First-principles data

We ran r2SCAN+rVV10 on MoO2Br2 adsorbed on pristine Pt(111) (1.07 nm² supercell) (remark: its electronic state is in doubt; the adsorbed molecule has a nearly broken bond) and found that its shortest adsorbate–surface Mo–Pt distance (Mo of the adsorbate, Pt of the surface) is 2.47 Å, its shortest adsorbate–surface Br–Pt distance (Br of the adsorbate, Pt of the surface) is 2.45 Å, its shortest adsorbate–surface O–Pt distance (O of the adsorbate, Pt of the surface) is 2.10 Å, its maximum Mo-Br bond elongation upon adsorption is 23 % and its Bader net charge of the adsorbate is -0.05 e.